Computed values

Task: estimate the RPBE//rev-vdW-DF2 result for H$_{2}$O* → OH* + H* on Ru(10$\bar{1}$5) with 2.4 nm⁻² of preadsorbed N,N'-dimethylacetamidinate (1.69 nm² cell, Me-amd: N,N'-dimethylacetamidinate) (remark: any barrier to entering the layer is left out).
Answer: apparent activation energy relative to the gas-phase reactant 0.62 eV